First-principles data

With one-shot HSE06 on r2SCAN+rVV10 orbitals and geometries, we obtain for a free-standing (11-20) film of 8 cation layers cut from hexagonal (P-3m1) La2O3 (indexed on a 3.9 × 3.9 × 6.1 Å cell, with 2 H2O taken up on each face per 41 Å² cell) (remark: not checked against measurements; sensitive to the arrangement of H; the k-mesh can miss a band edge) an electron affinity from the bulk CBM, averaged over both surfaces of 0.20 eV.

With r2SCAN+rVV10, we obtain for a freestanding (100)-oriented antipolar Pbca Hf0.5Zr0.5O2 thin film with a thickness of 6 cation layers (Miller indices referred to a 10.0 × 5.2 × 5.1 Å cell, alternating Hf and Zr planes, 1 HCl adsorbed per 27 Å² cell on each surface) (remark: not checked against measurements; sensitive to the arrangement of H; the k-mesh can miss a band edge) an electron affinity from the bulk CBM, averaged over both surfaces of 3.89 eV.

With r2SCAN+rVV10, we obtain for an isolated slab with 10 metal-atom layers built from bulk ferroelectric Pca21 HfO2 in the (111) orientation (bulk P ∥ c, clean slab) (remark: not checked against measurements; the k-mesh can miss a band edge) an electron affinity of the P+ face measured from the bulk EC of 0.10 eV and an EA (bulk band edge, negative polar face) of 4.76 eV.

Calculations on a substrate-free TiO2 film (tetragonal rutile, P42/mnm) with (110) orientation and 6 layers of cations ((2×1) slab cell, clean, 2 Gd-for-Ti substitution and 1 V_O per 38 Å² surface unit cell, dopants in the surface cation plane) with one-shot HSE06 on r2SCAN+rVV10 orbitals and geometries (remark: not checked against measurements; includes a lasting rearrangement of the host; one-shot gaps come out too wide in this compound; the k-mesh can miss a band edge; 4f levels left out) yield an EA (surface nearest the dopants) of 3.92 eV, a χ (surface far from the dopants) of 4.40 eV and a computed energy gap (counting any surface states) of 3.9 eV.

Calculations on the 8-cation-layer α-Al2O3(01-12) slab (corundum, R-3c) in vacuum (indexed with a = 4.8 Å, b = 4.8 Å, c = 13.0 Å, 1 × (3 O → 2 N) per face per 24 Å² cell) with r2SCAN+rVV10 (remark: not checked against measurements; the k-mesh can miss a band edge) yield an electron affinity from the bulk CBM, averaged over both surfaces of 0.27 eV.